{"formula": "HfO2", "sg": "Pca21", "case": "vacancy-vacancy pair (V_O–V_O), charge +1, spin 1/2, on the O site with 3 Hf at a mean 2.10 Å and the O site with 4 Hf at a mean 2.18 Å, about C1 symmetry, nucleus: O with 3 Hf at 2.05 to 2.16 Å, 2.11 Å from the atom with the most spin", "xc": "r²SCAN on HSE06 geometries", "remark": "the electron may be partly the host's own", "quadrupolar coupling constant χ of oxygen-17 [MHz]": 0.83, "net spin within the atom's Voronoi cell [electrons]": 0.042}
{"formula": "amorphous InGaZnO4 with 6.9×10¹⁴ OH/cm²", "case": "reaction O-H* + O-Mg(C5H5)* → (O)2Mg* + CpH (later ligand exchange; following O-H* + MgCp2 → O-Mg(C5H5)* + CpH; the grafted Mg is bonded to one O and one OH of the surface), A = 1.16 nm² per surface cell", "xc": "transition-state theory on rev-vdW-DF2//r²SCAN+rVV10", "remark": "r2SCAN+rVV10 missed its lab check on barriers; may be largely strain; one patch of a glass that a learned potential made; the products lie above the transition state", "decadic logarithm of the kinetic constant for passing over the barrier, k in s⁻¹, at 100 °C": 7.9, "decadic logarithm of the kinetic constant for passing over the barrier, k in s⁻¹, at 200 °C": 8.8, "decadic logarithm of the kinetic constant for passing over the barrier, k in s⁻¹, at 300 °C": 9.5, "decadic logarithm of the kinetic constant for passing over the barrier, k in s⁻¹, at 400 °C": 9.9}
{"formula": "2×1-reconstructed (100) face of silicon with one hydrogen atom chemisorbed on every dimer atom", "case": "gain peak (mostly the antisymmetric C-H stretch of CH2 bonded to C and Si) in the infrared difference spectrum (after less before, reacting groups only, field normal to the surface, 20 cm-1 line width) of the step Si-H* + Si(nPr)(OMe)3 → Si-Si(nPr)(OMe)2* + MeOH, in-plane cell area of 1.2 nm²", "xc": "r²SCAN+rVV10", "remark": "the product may have lower forms", "vibrational frequency in the harmonic approximation [cm^-1]": 3042}
{"formula": "Ti5Si3", "sg": "P63/mcm", "case": "vacancy-assisted Ta migration, Ti-site substitutional–vacancy pair, vacancy also on the Ti site", "xc": "r2SCAN meta-GGA", "remark": "not checked against measurements; activation energies built on it missed their lab check", "migration energy along [001] [eV]": 3.22, "upper-bound activation energy for migration in three dimensions [eV]": 4.03, "E_saddle,max (solute hops) − E_min (solute–vacancy pair) [eV]": 2.28}
{"formula": "O-deficient orthorhombic Pca2_1 ZrO2 with uncompensated vacancies on 4.69% of the O sites", "case": "zero stress, Zr32O61 supercell, single domain, axis 1 ∥ long axis, axis 3 ∥ P (fluorite reference)", "xc": "r2SCAN meta-GGA", "remark": "not checked against measurements", "piezoelectric coefficient e33 [C/m²]": -2.00, "piezoelectric coefficient e31 [C/m²]": -1.59, "piezoelectric coefficient e32 [C/m²]": -1.78, "piezoelectric coefficient e15 [C/m²]": -0.25, "piezoelectric coefficient e24 [C/m²]": 0.70}
{"formula": "atomic Cl adsorbed on a free monolayer of WSe2", "case": "0.66/nm² coverage", "xc": "r²SCAN+rVV10", "remark": "not checked against measurements", "electronic adsorption energy ΔE_ads, exothermic negative [eV]": -0.98, "adsorption energy relative to ½ Cl2 [eV]": 0.33}
{"formula": "SiH3(NiPr2) on clean Pt(111)", "case": "coverage 0.94 × 10¹⁴ cm⁻², molecular state", "xc": "rev-vdW-DF2", "remark": "the same calculation in r2SCAN+rVV10 missed its lab check; at best metastable, as a reacted form is lower in r2SCAN+rVV10", "electronic adsorption energy ΔE_ads, exothermic negative [eV]": -0.82}
{"formula": "3C-SiC", "sg": "F-43m", "case": "N on C's site next to a vacancy of C, in the lowest form on its migration path", "xc": "HSE06 hybrid DFT", "remark": "a rival form or path lies close; not checked against measurements", "algebraically smallest eigenvalue of P_ij, the elastic dipole tensor, in the +1 charge state with E_F at the valence-band edge (positive if the crystal expands) [eV]": -16.1, "elastic dipole tensor, middle principal component, q = +1, E_F at VBM, positive if the defect expands the lattice [eV]": -14.3, "most positive principal value of the elastic dipole tensor for charge state +1, Fermi level pinned at the VBM (positive for an expansive defect) [eV]": 7.7}